[rev-vdW-DF2] one Pd atom filling a monovacancy 2.2 Å beneath the Nb(110) surface (remark: this method missed its lab check on pure metals): formation energy of substitutional Pd on the Nb site (referenced to the elemental solids) = -0.34 eV, E_segr from a like site at 4.6 Å depth to this site (negative if exothermic) = 0.55 eV
[PBEsol on HSE06 geometries] α-aluminium oxide, C incorporated on the Al sublattice next to C incorporated on the O sublattice (CAl–CO), charge 0, spin 1/2, about C1 symmetry, nucleus: Al with 5 O at 1.84 to 2.00 Å and 1 C at 2.06 Å, 2.06 Å from the atom with the most spin: e²qQ/h of ²⁷Al = -2.88 MHz, site spin magnetisation (Voronoi-cell integration) = 0.044 electrons
[transition-state theory on r²SCAN+rVV10] isolated Cu adatom at the A-type step (square microfacet) of Mg(0001) (remark: this method missed its lab check on barriers; the adatom is metastable, as it's lower once it enters or rearranges the surface): hopping rate per path for step descent at 25 °C = 2.8e+06 s⁻¹, hopping rate per path for step descent at 100 °C = 4.4e+07 s⁻¹, hopping rate per path for step descent at 250 °C = 1e+09 s⁻¹, hopping rate per path for step descent at 400 °C = 5.8e+09 s⁻¹
[DFT (r2SCAN)] Si replacing Ti at the N-terminated TiN(111)/C54 TiSi₂(001) coincidence interface, substituting on the most compressed Ti site, one antisite atom per 1.38 nm², matched at 7:19 surface cells, rotated by 4.2°, TiN strained by -3.1% and -3.6%, with a the shortest axis and c the longest (remark: not checked against measurements; an idealized interface, with no sites tried inside the TiN): E_seg relative to a substitutional site in bulk TiSi₂ (negative if bound) = -1.76 eV